Calculated properties

Compound	Symmetry	Case	Theory	Result
In2ZrF6(0 1 0) surface	C2/m	7.7 Å film	HSE12s	computed bandgap 4.12 eV
La2Co3RuGe4	P-4m2	-	r2SCAN+rVV10	density of states within about 0.4 eV of the Fermi energy 0.575 states/eV per atom; spin polarization ratio near the Fermi energy 7.36 %; largest on-site spin moment 0.904 μB
Cd3S2Se	Immm	neutral Cd vacancy (site 1 of 2), 30-atom cell, from the pure elements	SevenNet-0 (machine-learned potential)	formation enthalpy 1.51 eV
GeTe2 (germanium ditelluride)	-	(001) slab, about 12 Å thick	optB86b-vdW	EA 4.96 eV